Q: What does PBEsol give for CaRhSi3 (I4mm)?
A: The phonon-limited resistivity at 300 K is 30.0 μΩ cm.

Task: estimate the r2SCAN result for Mg5Li (P-62m) (on the lattice of Mg5Zn).
Answer: phonon-limited resistivity at 300 K 5.4 μΩ cm

Q: What does r2SCAN give for tetragonal MoRu$_4$Al$_3$ (No. 123)?
A: The phonon-limited resistivity at 300 K is 10.9 μΩ cm.

Task: estimate the r2SCAN result for cubic ZnCuSi (No. 216).
Answer: phonon-limited resistivity at 300 K 6.9 μΩ cm

Q: What does r2SCAN give for orthorhombic TiMoAgAl (No. 47)?
A: The phonon-limited resistivity at 300 K is 21.1 μΩ cm.

Task: estimate the r2SCAN result for cubic Pd$_7$Sn (No. 225).
Answer: phonon-limited resistivity at 300 K 21.4 μΩ cm

Task: estimate the PBEsol result for tetragonal Ba$_4$GeP (No. 123) (remark: doubtful).
Answer: phonon-limited resistivity at 300 K 97.5 μΩ cm

Task: estimate the r2SCAN result for orthorhombic Ti$_3$Ru (No. 71).
Answer: phonon-limited resistivity at 300 K 43.6 μΩ cm

Q: What does PBEsol give for hexagonal CuZnGa (No. 189)?
A: The phonon-limited resistivity at 300 K is 11.8 μΩ cm.

Task: estimate the PBEsol result for orthorhombic HfZr$_2$CN$_2$ (No. 44).
Answer: phonon-limited resistivity at 300 K 12.2 μΩ cm

Q: What does PBEsol give for orthorhombic ZrAuCuSn (No. 47)?
A: The phonon-limited resistivity at 300 K is 26.0 μΩ cm.

Task: estimate the PBEsol result for cubic MgTi$_2$Ir (No. 225).
Answer: phonon-limited resistivity at 300 K 91.5 μΩ cm

Q: What does r2SCAN give for tetragonal PdNiGaAl (No. 99)?
A: The phonon-limited resistivity at 300 K is 10.7 μΩ cm.

Q: What does PBEsol give for Mg4IrCu (I422)?
A: The phonon-limited resistivity at 300 K is 17.0 μΩ cm.

Q: What does PBEsol give for cubic IrPt$_7$ (No. 225)?
A: The phonon-limited resistivity at 300 K is 12.1 μΩ cm.

Task: estimate the r2SCAN result for tetragonal Ti$_3$HfCN$_3$ (No. 99).
Answer: phonon-limited resistivity at 300 K 35.8 μΩ cm

Q: What does PBEsol give for trigonal BaSrZn$_2$SiAl (No. 156)?
A: The phonon-limited resistivity at 300 K is 58.7 μΩ cm.

Task: estimate the PBEsol result for cubic Sr$_2$Ir (No. 225).
Answer: phonon-limited resistivity at 300 K 35.9 μΩ cm

Q: What does r2SCAN give for LaScNiCu (Amm2)?
A: The phonon-limited resistivity at 300 K is 54.3 μΩ cm.

Q: What does PBEsol give for hexagonal V$_2$Cu$_3$Ir$_3$ (No. 187)?
A: The phonon-limited resistivity at 300 K is 35.5 μΩ cm.

Q: What does r2SCAN give for WRh2 (Immm)?
A: The phonon-limited resistivity at 300 K is 19.5 μΩ cm.

Task: estimate the PBEsol result for tetragonal NbRh$_2$Pd (No. 123).
Answer: phonon-limited resistivity at 300 K 17.3 μΩ cm

Q: What does PBEsol give for orthorhombic ZrMo$_3$CN (No. 44)?
A: The phonon-limited resistivity at 300 K is 38.6 μΩ cm.

Q: What does PBEsol give for tetragonal TiPtZn (No. 99)?
A: The phonon-limited resistivity at 300 K is 33.0 μΩ cm.